Calculations on the splitting of SiBr₃N(CH₃)₂* into N(CH₃)₂* and SiBr₃* on the C54-TiSi₂(111) surface with silicon as the outermost layer with rev-vdW-DF2 (remark: not checked against measurements) yield a ΔrE for separately adsorbed species of -0.73 eV.
Calculations on orthorhombic Y₂Ni₃Si₅ [No. 72] (r2SCAN structure, axes c < a < b) with PBEsol + Boltzmann transport with a constant relaxation time (remark: the same calculation in r2SCAN missed its lab check on Hall coefficients for a constant mean free path) yield an ordinary low-field Hall coefficient RH for B ∥ a at 295 K (negative for electrons) of 8.47 ×10⁻¹⁰ m³/C, an initial slope dρ_H/dB of the ordinary Hall resistivity for B ∥ b at 295 K (negative if electron-like) of 9.64 ×10⁻¹⁰ m³/C, a low-field ordinary Hall coefficient RH at 295 K for B ∥ c of 14.1 ×10⁻¹⁰ m³/C and an ordinary Hall coefficient R0 in the weak-field limit at 295 K, averaged over directions (negative for electron-like carriers) of 10.7 ×10⁻¹⁰ m³/C.
Calculations on SiH₄* on Co/Si-terminated CoSi(100) precovered with 8.5 Cl*/nm² (1.17 nm² cell) with r2SCAN+rVV10//rev-vdW-DF2 (remark: the same calculation in rev-vdW-DF2 missed its lab check on clean surfaces; the surface itself rearranges; it may split as it lands; the slab's lower magnetic state isn't used; it binds differently on the clean surface) yield a ΔΔE_ads vs. clean surface (positive = weaker binding) of 1.13 eV.
With rev-vdW-DF2//r2SCAN+rVV10, we obtain for the reaction SiH3CH3(g) → SiH2CH3* + H* (dissociative adsorption; SiH2CH3 goes to the C atom and H to the Si atom) at an atom of a step's edge and the lower terrace's nearest (bare Si and bare C) on H-covered 4H-SiC(0001̄) with bilayer steps, apart from the reacting sites (2.62 nm² cell) (remark: r2SCAN+rVV10 missed its lab check on barriers; a barrierless path may exist; a lower path may exist; the saddle may be that of another motion) an activation energy from the adsorbed state of 0.01 eV, an ETS relative to separated reactants of -0.68 eV, a ΔE‡_rev of 1.93 eV and a max(Ej − Ei) over all states i and later states j of the reaction path of 0.01 eV.
With PBEsol ΔSCF on r2SCAN+rVV10 geometries, we obtain for a C atom (in C3H5O2; bonded to 2 O and C) of reacted EtCOOH (split into C3H5O2 (on Ta) and H (on Ta)) on bare cubic TaN(100), distorted (coverage 0.65 per nm²) (remark: its lab check passed, but had no case like this; the thin slab distorts; the surface is metastable, as it has a lower form; the slab is probably too thin, so it may be 0.4 eV off; other products may be lower) a C 1s binding energy (referenced to the Fermi level, calibrated to one measured line) of 287.54 eV.
Calculations on the reaction Si-H* + SnCl4 → Si-Cl* + SnHCl3 on hydrogen-terminated silicon (110) surface with one H atom on each topmost Si (1.25 nm² cell, gas at 10 Pa) with transition-state theory on HSE06-D3(BJ)//r2SCAN+rVV10 (remark: r2SCAN+rVV10 missed its lab check on sticking probabilities) yield a log10 of the net rate per site in s⁻¹ at 150 °C, ignoring competing reactions of -11.2, a log10 of the net rate per site in s⁻¹ at 250 °C, ignoring competing reactions of -9.0, a log10 of the net rate per site in s⁻¹ at 350 °C, ignoring competing reactions of -7.6 and a log10 of the net rate per site in s⁻¹ at 450 °C, ignoring competing reactions of -6.5.
Calculations on the reaction HfCl4 → HfCl3* + Cl* at a full inhibitor layer of C6H6 (bound by C6H6 → C6H6*; 2.5 per nm²), less one molecule per cell, on bare Ru(0001) (1.57 nm² cell, gas at 10 Pa) with transition-state theory on r2SCAN+rVV10 (remark: not checked against measurements; no saddle was found; the inhibitors move aside, over an unknown barrier; the products lie above the transition state; with estimated vibrations) yield a log10 of forward reaction events per site per second at 250 °C, disregarding the reverse reaction of 4.1.
Calculations on an O atom (bonded to 1 In and 2 Ga; 2.76 Å from the defect) at an O vacancy holding one H (charge +1; as H on metal; the missing O was bonded to 1 In and 2 Ga; nearest metals Ga at 1.7 Å, In at 2.0 Å, Ga at 2.8 Å, Ga at 2.9 Å and Ga at 3.3 Å) in amorphous multicomponent oxide with In, Ga and Zn cations in a mole ratio of 2:3:1 with HSE06 on r2SCAN geometries (remark: such values missed their lab check; a learned potential made the glass) yield a C_Q(¹⁷O) of 4.99 MHz.
With LAK on r2SCAN geometries, we obtain for an O atom (bonded to 2 In, 1 Ga and 1 Zn; 3.97 Å from the defect) at interstitial H (charge -1; as H on metal; nearest metals Ga at 1.7 Å, Ga at 1.8 Å, In at 2.7 Å, Zn at 3.0 Å and Ga at 3.3 Å) in amorphous multicomponent oxide with In, Ga and Zn cations in a mole ratio of 2:1:2 (remark: such values missed their lab check; a learned potential made the glass; usually not the lowest form at this charge) a C_Q(¹⁷O) of -2.03 MHz.
With RPBE on rescaled PBEsol geometries, we obtain for the (2 2 1̄) surface plane of cubic RuAl [No. 221] (unreconstructed, vicinal to (110), lowest-energy edge termination in PBEsol at midway chemical potentials, whose least coordinated atom is Al with 7 neighbours, with 0.5 more Al atoms per period than the crystal and its terraces would have) (remark: not checked against measurements) a work function φ of 4.47 eV.
With rev-vdW-DF2, we obtain for MoOI2 adsorbed on Mo(321) (remark: a bond is so stretched that an adsorbate may be little more than its pieces; some starts fell apart, so it may be short-lived) a zero-point energy change on adsorption (ΔZPE) of 0.01 eV, a q_ads (Bader) of -1.52 e, a ΔΦ (after minus before adsorption) at one adsorbate per 1.11 nm² of -0.10 eV and a highest harmonic vibrational frequency of the adsorbate of 495 1/cm.
With ωB97M-V//r2SCAN+rVV10 with a CCSD(T) cluster correction, we obtain for the reaction O-SiH2(NEt2)* + N2O → O-SiH(NEt2)(OH)* + N2 (oxidant's insertion; following O-H* + SiH2(NEt2)2 → O-SiH2(NEt2)* + HNEt2; the grafted Si is bonded to one O of the surface) on α-cristobalite SiO2(101) with 4.9 single silanols per nm² (1.63 nm² cell) (remark: not checked against measurements) an energy of adsorption before reaction, with negative values for bound states of -0.27 eV, a reaction energy ΔE, separated reactants → separated products of -4.63 eV, an energy of the adsorbed products relative to the separated reactants, before desorption of -4.82 eV and a desorption energy of the gaseous product of 0.19 eV.
With r2SCAN+rVV10, we obtain for an isolated slab with 2 metal-atom layers built from bulk ferroelectric Pca21 HfO₂ in the (010) orientation (polar axis c, with 2 × (O replaced by 2 F) on each face per 26 Å² cell) (remark: not checked against measurements; the film left that phase as it relaxed, and what it became depends on the search) a mean QTAIM charge of the cations in cation plane 1 from the surface (top and bottom averaged) of 2.76 e.
With r2SCAN-D4/SMD//B3LYP-D4 with no outer waters, we obtain for the aqueous conversion of [Ga(C3H7NO2)(OH)(H2O)4]²⁺ (octahedral, singlet, ligand bound by 1 carboxyl O, protonated at amine N) to [Ga(C3H7NO2)(OH)(H2O)3]²⁺ (octahedral, singlet, ligand bound by 2 carboxyl O, protonated at amine N) (balanced by liquid water; ligand, in any protonation state: β-alaninate) (remark: not checked against measurements) a standard Gibbs free energy change at 25 °C of 7.6 kJ/mol.
Calculations on gaseous Sn(NH2)3 (name: triamidotin) with B2GP-PLYP-D3(BJ)//ωB97X-D3(BJ) (remark: not checked against measurements) yield a vertical ionization potential of 7.38 eV, a VEA of 1.39 eV, an adiabatic electron affinity Eea of 2.00 eV and an anion VDE of 2.37 eV.
Calculations on a single N-for-O substitution in an amorphous InGaZnO₄ model obtained by cooling at 270 K ps⁻¹ (at an O site originally bonded to Zn at 2.00 Å, Zn at 2.00 Å, In at 2.09 Å, Ga at 2.26 Å) with HSE06 (relaxed in HSE06) (remark: a learned potential made the glass; not checked against measurements, and a related check on crystals missed; one site in one model; includes a lasting rearrangement of the glass) yield a defect correlation energy U_eff of -0.10 eV.
Calculations on adsorbed SiCl₃OC(CH₃)(CHC(CH₃)(O)) on NiSi₂(111) with Si termination with r2SCAN+rVV10//rev-vdW-DF2 (remark: the same calculation in rev-vdW-DF2 missed its lab check; a lower, chelated state may have been missed) yield a ΔE_ads (negative for stable adsorption) of -1.86 eV and a formation energy against CH₄(g), H₂O(g), SiH₄(g), HCl(g) and H₂(g) of 1.17 eV.
With ωB97M-V//r2SCAN+rVV10, we obtain for NF3 adsorbed on bare Ge(100), with buckled dimers (p(2×2)) (coverage 0.78 per nm², intact) (remark: the same calculation in r2SCAN+rVV10 missed its lab check; at best metastable, as a reacted form is lower in r2SCAN+rVV10) a binding energy to the surface (negative if bound) of -0.31 eV.
Calculations on gaseous Cr(CO)6 (name: hexacarbonylchromium) with ωB97X-D3(BJ) yield a q_Hirshfeld(Cr) of 0.20 e and a q_Hirshfeld per CO ligand of -0.03 e.
Calculations on dissociative electron ionisation of an isolated BBrI molecule giving neutral BBr, I⁺ and 2 outgoing electrons with ωB97M-V//ωB97X-D3(BJ) (remark: not checked against measurements) yield a thermodynamic threshold energy at 0 K of 12.12 eV.
Calculations on the reaction HfCp(NMe2)3 → C11H22HfN3* + H* (by C-H scission; HfCp(NMe2)3 = (cyclopentadienyl)tris(dimethylamido)hafnium) at a full inhibitor layer of CF3COOH (bound by CF3COOH → C2OF3* + O* + ½ H2; 3.4 per nm²), less one molecule per cell, on clean (110) facet of W (1.48 nm² cell) with rev-vdW-DF2//r2SCAN+rVV10 (remark: not checked against measurements) yield an ETS relative to the separated reactants of -1.25 eV, an activation barrier from the adsorbed state of -0.03 eV and a transition-state destabilization by the inhibitor (positive if raised), inhibited minus uninhibited surface at their respective best sites of 1.42 eV.
Calculations on Ag replacing Mo (AgMo) in 2H-MoS₂ [No. 194] (with the pure elements as reservoirs) with r2SCAN+rVV10 with HSE06 band edges (remark: not checked against measurements) yield a formation energy for EF in the middle of the band gap of 6.82 eV and a stable charge state q at midgap EF of -1 e.
Calculations on V_Si near SiO₂/4H-SiC on the polar (0001) and (000-1) faces (0.7 Å into the 4H-SiC from interface 1, the Si face, (0001), of 4H-SiC against SiO2, at a site bonded to 3 C + 1 O) with TASK (remark: one site in one model; includes a wider rearrangement of the stack; its rebonding leaves an atom further out short of a bond; not converged with the cell's size; a broken-symmetry spin state; the same calculation in HSE06 missed its lab check) yield an effective correlation energy U for defect charge q = -2 of 0.81 eV.
With RPBE//rev-vdW-DF2, we obtain for CH₂C(a) → CHC(a) + H(a) on the Co(0001) facet an activation energy from the adsorbed reactant of 0.85 eV.
With one-shot HSE06 on r2SCAN+rVV10 orbitals and geometries, we obtain for a free-standing (11-20) film of 10 cation layers cut from wurtzite (P63mc) AlN (with 1 H2O taken up on each face per 27 Å² cell) (remark: not checked against measurements; sensitive to the arrangement of H; the k-mesh can miss a band edge) a VBM depth below the mean vacuum level of the two faces of 6.08 eV, a mean electron affinity of the two faces of 2.37 eV and a calculated bandgap (counting any surface states) of 3.72 eV.
Calculations on the removal of one surface atom as AlF3(g) on rearranged configuration of a-Al₂O₃ with surface OH after HF adsorption at 3.6 molecules/nm² (1.11 nm² cell) with rev-vdW-DF2//r2SCAN+rVV10 (remark: not checked against measurements; a rebuilt layer, which a real surface needn't reach; an upper bound; one patch of a glass that a learned potential made) yield a lowest-energy removal cost among the sites examined, any ligands taken off the surface of 5.20 eV.
With PBE0-D3(BJ)//ωB97X-D3(BJ), we obtain for the gas-phase dissociative ionization e⁻ + Mo(Me-amd)2 → Mo(Me-amd) + Me-amd⁺ (rearranged) + 2 e⁻ (Me-amd: N,N'-dimethylacetamidinato) (remark: not checked against measurements) a thermodynamic threshold energy at 0 K of 12.93 eV.
Calculations on a Ga atom (bonded to 4 O; 3.20 Å from the defect) at interstitial H (charge -1; as H on metal; nearest metals Ga at 1.5 Å, In at 3.0 Å, In at 3.0 Å, Ga at 3.1 Å and Ga at 3.2 Å) in amorphous In-Ga oxide (In:Ga = 1:2) with DFT-r2SCAN (remark: such values missed their lab check; a learned potential made the glass; usually not the lowest form at this charge) yield a ⁷¹Ga quadrupole coupling constant (C_Q) of 15.3 MHz and an asymmetry ηQ of the quadrupole coupling tensor of 0.27.
With ωB97M-V//PBE0-D3(BJ), we obtain for the gas-phase reaction AlH2(iBu) → AlH + isobutane (remark: not checked against measurements) a ΔH‡ (298 K), one step of 304.0 kJ/mol, an activation Gibbs energy ΔG‡ at 298 K and 1 bar for a single step of 301 kJ/mol, an activation Gibbs energy ΔG‡ at 500 K and 1 bar for a single step of 299 kJ/mol and an activation Gibbs energy ΔG‡ at 700 K and 1 bar for a single step of 298 kJ/mol.
With ωB97M-V//ωB97X-D3(BJ), we obtain for gaseous SiF2(NHMe) (name: difluoro(methylamido)silicon) (remark: not checked against measurements) a vertical ionization potential of 8.45 eV, an AIE of 7.18 eV, a VEA of 0.95 eV, an adiabatic electron affinity Eea of 1.83 eV and an anion VDE of 2.61 eV.
Calculations on a surface Ti atom (bonded to 5 N, and to N of the adsorbate; 0.2 Å above the adsorbate-free surface's top heavy atom) beside the adsorbed product of the step Hf(NMe2)4 → Hf(NMe2)3* + NMe2* on clean TiN(100) surface (coverage 0.86 per nm²) with r2SCAN on r2SCAN+rVV10 geometries (remark: the program warned about the relaxation's electronic state; the product may have lower forms) yield a ground-state Bader charge of Ti of 1.96 e and a q_Bader(Ti) with the core hole (hole charge included) of 1.58 e.
Calculations on gaseous Ru(CO)(PMe3)⁻ (doublet, anion of: carbonyl(trimethylphosphine)ruthenium) with ωB97X-D3(BJ) yield a ZPVE of 3.325 eV.